Simulation summary

Pd₆CuIn₅ (C2/m, no. 12) was studied in BEEF-vdW, where its average DOS within approximately ±0.4 eV of the Fermi level equals 0.373 states/eV per atom. Ge substituting for C (site 1 of 2) in ZrTa₄C₃ (P6₃/mmc, no. 194) (dopant: Ge, 16.7%) was studied in GGA-PBEsol, where its average DOS within approximately ±0.4 eV of the Fermi level equals 0.596 states/eV per atom. Ta substituting for Yb in YbAu₂ (I4/mmm, no. 139) (on 1 of 9 sublattice sites) was studied in r2SCAN meta-GGA (remark: doubtful), where its average DOS within approximately ±0.4 eV of the Fermi level equals 4.566 states/eV per atom. Within HSE06 hybrid DFT, La substituting for Nb in Nb₃Au (Pm-3n, no. 223) (dopant: La, 8.33%) is found to have an average DOS within approximately ±0.4 eV of the Fermi level of 0.757 states/eV per atom. Neutral H at an interstitial site in Ca₈PdAu₅ (I-4, no. 82) (28-site supercell) was studied in MS-B86bl, where its average DOS within approximately ±0.4 eV of the Fermi level equals 0.484 states/eV per atom. rutile VO₂ was studied in HSE06 hybrid DFT (remark: doubtful: the average over energy may be far from the value at the Fermi level itself, and can even change the other way), where its average DOS within approximately ±0.4 eV of the Fermi level equals 0.029 states/eV per atom. Within r2SCAN+rVV10, ScCuB (Cmcm, no. 63) is found to have an average DOS within approximately ±0.4 eV of the Fermi level of 0.345 states/eV per atom. Within GGA-PBEsol, a neutral He interstitial in MgY2Rh (P4/mmm) (32-atom cell) is found to have an average DOS within approximately ±0.4 eV of the Fermi level of 0.765 states/eV per atom. Ba6Au3Cu9Zn2As10 (C2) (close pair) was studied in r2SCAN meta-GGA, where its average DOS within approximately ±0.4 eV of the Fermi level equals 0.299 states/eV per atom. Within r2SCAN+rVV10, Hf₂Zr₄Pt₃AuNi₂Al₆ (Cm, no. 8) is found to have an average DOS within approximately ±0.4 eV of the Fermi level of 0.405 states/eV per atom. Within HSE06 hybrid DFT, W substituting for Ti in Ti₂CGe (R-3m, no. 166) (on 1 of 14 sublattice sites) is found to have an average DOS within approximately ±0.4 eV of the Fermi level of 0.412 states/eV per atom. Within MN15-L, ScFeZn₄ (F-43m, no. 216) is found to have an average DOS within approximately ±0.4 eV of the Fermi level of 0.444 states/eV per atom, a near-EF spin polarization of -64.43 % and a highest spin moment of any atom of 2.918 Bohr magnetons.